Calculations on a C atom (in C10H14IrO4; bonded to H and 2 C; C-C 1.40 Å) of the adsorbed product of the step O-H* + Ir(acac)3 → O-Ir(acac)2* + Hacac on hydroxylated α-Al₂O₃(0001) surface with 15.3 bridging OH groups per nm² (adsorption density 0.73 nm⁻²) with r2SCAN+rVV10 (remark: the product may have lower forms) yield a bond length C-H of 1.08 Å and a height above the adsorbate-free surface's top heavy atom of 3.2 Å. With HSE06, we obtain for ZrO₂:(Mg,W) in the polar Pca2₁ phase, on 3.12% and 3.12% of cation sites respectively (0 GPa, Zr₃₀MgWO₆₄ quasirandom supercell, single configuration, single domain, 1-axis on the long axis, 3-axis on the polarization vector as defined from cubic fluorite) (remark: not checked against measurements) a piezoelectric constant d33 of -2.0 pm/V, a piezoelectric constant d31 of -8.1 pm/V, a piezoelectric constant d32 of -2.4 pm/V, a piezoelectric constant d15 of -5.9 pm/V, a piezoelectric constant d24 of 7.1 pm/V and a piezoelectric constant d33,f of a clamped film (along c) of -4.39 pm/V. With HSE06, we obtain for Li on Ga's site next to a vacancy of N in wurtzite GaN [P63mc] (net spin 0 μB at charge +1 and 1 μB at charge 0) (remark: one charge is never the lowest (negative U); such values missed their lab check) a relaxation energy (charge +1, from the geometry of charge 0) of 0.94 eV, a Huang Rhys factor (charge +1, from the geometry of charge 0) of 42, an effective phonon energy (charge +1, along the +1/0 configuration coordinate) of 20 meV, a relaxation energy (charge 0, from the geometry of charge +1) of 1.05 eV, a Huang Rhys factor (charge 0, from the geometry of charge +1) of 42 and an effective phonon energy (charge 0, along the +1/0 configuration coordinate) of 22 meV. With r2SCAN+rVV10, we obtain for the reaction InCH3(g) → InCH3* (adsorption of a growth species) on clean GaP(001)-2×4 with mixed dimers (simulation box cross-sectional area: 2.36 nm2) (remark: a bond of the slab itself opens; charges from the smooth valence density) a Bader charge of the adsorbed In atom of 0.58 e and a Bader charge of the adsorbed C atom of -0.33 e. Calculations on a pair of neutral Fe and Ir atoms in vacuum (energetically lowest electronic state obtained) with scalar-relativistic r2SCAN yield an energy of the next electron configuration found above the lowest (0.7 Å apart) of 0.44 eV, an energy of the next electron configuration found above the lowest (0.8 Å apart) of 0.75 eV, an energy of the next electron configuration found above the lowest (0.9 Å apart) of 0.58 eV, an energy of the next electron configuration found above the lowest (1 Å apart) of 0.25 eV, an energy of the next electron configuration found above the lowest (1.1 Å apart) of 0.13 eV and an energy of the next electron configuration found above the lowest (1.2 Å apart) of 0.41 eV. Calculations on the reaction Hf(NMe2)4 → HfC8H24N4(H)* (in which the surface's O-H bond parts, with what it took from the surface in brackets; Hf(NMe2)4 = tetrakis(dimethylamido)hafnium) at a full inhibitor layer of methanesulfonic acid (bound by MeSO3H + OH* → CH3SO3* + H2O; 4.2 per nm²) on a-HfO₂ (6.7 OH/nm²) (1.19 nm² of surface per supercell) with ωB97M-V//r2SCAN+rVV10 (remark: not checked against measurements; one patch of a glass that a learned potential made; other bonds change too) yield a transition-state energy (relative to the separated reactants) of 0.80 eV, an activation barrier (from the adsorbed state) of 1.86 eV and a shift of the transition-state energy by the inhibitor (inhibited less uninhibited surface, each at its best site) of 3.45 eV. With rev-vdW-DF2, we obtain for MoOBr₂* → MoBr₂* + O* on the Si-terminated Mo₅Si₃(110) surface (remark: the saddle has no imaginary mode on a rigid slab; the barrier may be too low, as DFT didn't follow the whole path) a Mo-O distance in the transition state (breaking bond) of 2.79 Å, a net Bader charge on the adsorbate in the transition state of -1.25 e and a zero-point correction to the forward barrier of -0.03 eV. Calculations on the reaction Ti(N(CH3)2)2(Cp)* → Ti(N(CH3)2)2* + (Cp)* on Si-terminated C49-TiSi2(021) (axes a < c < b) with harmonic transition-state theory on RPBE//rev-vdW-DF2 (remark: only an estimate, as no saddle converged) yield a log10 of the forward rate constant in s⁻¹ (200 °C) of 1.5, a log10 of the forward rate constant in s⁻¹ (300 °C) of 3.5, a log10 of the forward rate constant in s⁻¹ (400 °C) of 5.0 and a log10 of the backward rate constant in s⁻¹ (300 °C, per site at unit coverages) of 1.3.